Q: What does r²SCAN give for the (131) face of BaNiAs2 (#63) (slab: large)?
A: The r²SCAN adsorption energy of H is -0.197 eV.

Task: estimate the r2SCAN+U result for LuGa8V7O24 (#164).
Answer: E_f -2.40 eV per atom